DFT-r2SCAN run on PtV2 (space group Fmmm) finished: V-projected spin moment magnitude from a calculation with spin-orbit coupling = 0.63 μ_B
DFT-r2SCAN run on GeRhSe (space group P21) finished: second-order elastic constant C44 = 69.5 GPa, second-order elastic constant C55 = 67.6 GPa, second-order elastic constant C66 = 83.0 GPa, second-order elastic constant C15 = 12.3 GPa, second-order elastic constant C25 = -16.5 GPa, second-order elastic constant C35 = -24.5 GPa
r²SCAN+rVV10 run on KYCu2Sb2 (space group P-3m1) finished: N(EF) including spin-orbit coupling = 0.19 per eV per atom
DFT-HSE06 run on Cs2F6TlYb (space group Fm-3m) finished: calculated band gap Eg = 4.61 eV
DFT-r2SCAN run on Au4InPd5 (space group P4/mmm) finished: small-sphere absorption in water over the 400–700 nm range = 22 μm²/μm³, small-sphere absorption in water over the 700–1350 nm range = 4.2 μm²/μm³
DFT-r2SCAN run on F10Fr4Np (space group I4/m) finished: electron DOS effective mass = 23 mₑ, effective density of states in the conduction band at 300 K = 2.8e+21 cm^-3, energy distance to the next-lowest conduction band with the same spin orientation = 0.00 eV, ΔE from CBM to opposite-spin CBM = 0.79 eV, hole density-of-states effective mass = 46 mₑ, effective density of states in the valence band at 300 K = 7.8e+21 cm^-3
DFT-r2SCAN run on Gd6S14Si2Zn (space group P3) finished: average volume per atom = 21.2 Å³ per atom
DFT-r2SCAN run on CoCu2La8 (space group C2/m) finished: average volume per atom = 29.4 Å³ per atom
DFT-r2SCAN run on Al13Au9Y4 (space group P-6m2) finished: small-sphere absorption in water over the 400–700 nm range = 16 μm²/μm³, small-sphere absorption in water over the 700–1350 nm range = 5.3 μm²/μm³
DFT-r2SCAN run on La4NO3 (space group Pm-3m) finished: shortest La–N bond length = 2.59 Å, shortest La–O bond length = 2.59 Å
DFT-r2SCAN run on Ag3Mg9Y (space group C2/m) finished: second-order elastic constant C11 = 99.5 GPa, second-order elastic constant C12 = 30.5 GPa, second-order elastic constant C13 = 32.2 GPa, second-order elastic constant C22 = 81.4 GPa, second-order elastic constant C23 = 43.5 GPa, second-order elastic constant C33 = 84.3 GPa
DFT-r2SCAN run on GeNb2Pd8 (space group Immm) finished: E_form = -0.39 eV per atom
DFT-r2SCAN run on Ca2F7Sr (space group C2/m) finished: second-order elastic constant C44 = 13.3 GPa, second-order elastic constant C55 = 43.2 GPa, second-order elastic constant C66 = 34.8 GPa, second-order elastic constant C15 = -13.8 GPa, second-order elastic constant C25 = 1.8 GPa, second-order elastic constant C35 = 1.5 GPa
r²SCAN shifted to the HSE06 gap + spin-orbit coupling run on BiPbS3Tl (space group P21/m) finished: index of refraction along a at a wavelength of 589 nm = 4.37, b-axis refractive index at 589 nm = 4.41, n(589 nm, E ⊥ ab) = 4.47
DFT-r2SCAN run on EuGePd2 (space group Pnma) finished: shortest Pd–Ge bond length = 2.55 Å, shortest Eu–Pd bond length = 3.03 Å
DFT-r2SCAN run on BaBi2F11 (space group Ibam) finished: average Bader volume of Ba = 24.3 Å^3, average Bader volume of Bi = 12.7 Å^3, average Bader volume of F = 16.1 Å^3